* MgZnSiGeO6 [R3], +3% biaxial strain in the (0001) plane, other dimensions held: PBE (remark: doubtful) directionally averaged hole effective mass (harmonic mean) 3.757 m₀, strain energy per atom 25.91 meV atom⁻¹
* Ge1 O4 Si1 [P-42₁m, #113]: PBEsol directionally averaged hole effective mass (harmonic mean) 1.267 m₀
* tetragonal SrTiO₃: PBE (remark: doubtful) directionally averaged hole effective mass (harmonic mean) 1.517 m₀
* GaAlB2N4 [Cm]: PBEsol directionally averaged hole effective mass (harmonic mean) 0.690 m₀
* rutile TiO₂ [P4₂/mnm, #136], +1.5% (001) biaxial strain: PBEsol directionally averaged hole effective mass (harmonic mean) 6.830 m₀ [measured: unstrained TiO2 (anatase, I41/amd): hole mass = 0.8 m_e]
* In2GaAlO6 [R3], +1.6% biaxial strain in the (0001) plane, other dimensions held: PBE (remark: doubtful) directionally averaged hole effective mass (harmonic mean) 2.103 m₀
* Cd3 S1 Se3 Zn1 [Cm, #8], +3% (001) biaxial strain, out-of-plane dimension fixed: PBEsol directionally averaged hole effective mass (harmonic mean) 0.186 m₀, average in-plane normal stress (+ tensile, − compressive) 3.222 GPa
* Al2 Ga1 N4 Y1 [C2/m, #12], uniaxially strained by -0.5% along [100]: LAK (remark: doubtful: it relaxed to a cell whose proportions differ from the given one's by over 8%) directionally averaged hole effective mass (harmonic mean) 0.491 m₀, strain energy per atom 0.339 meV atom⁻¹, tension-positive uniaxial stress -1.821 GPa
* Ge2 Mg1 N4 Sn1 [Cm, #8], +2.4% (001) biaxial strain, out-of-plane dimension fixed: PBE (remark: doubtful) directionally averaged hole effective mass (harmonic mean) 0.915 m₀
* Pb4 S5 Sb2 Te2 [R-3m, #166], uniaxially strained by -0.8% along [1-100]: r2SCAN directionally averaged hole effective mass (harmonic mean) 0.140 m₀
* Al2 Ga1 In1 N6 Sc2 [P1, #1]: PBE directionally averaged hole effective mass (harmonic mean) 0.632 m₀
* Ca4 O1 P2 [I4/mmm, #139], +0.75% (110) biaxial strain: GLLB-SC directionally averaged hole effective mass (harmonic mean) 0.524 m₀
* Mo2 S7 Se1 W2 [Pm, #6]: PBE+D3(BJ) directionally averaged hole effective mass (harmonic mean) 0.710 m₀
* BaPbZr2O6 [Pmm2], -1.6% uniaxial strain along [001]: LAK (remark: doubtful) directionally averaged hole effective mass (harmonic mean) 1.671 m₀
* Ba2PbTi3O9 [P-3m1]: vdW-DF-C09 (remark: doubtful) directionally averaged hole effective mass (harmonic mean) 1.287 m₀
* Ba3ZrHf2O9 [P4/mmm]: WC (remark: doubtful) directionally averaged hole effective mass (harmonic mean) 1.165 m₀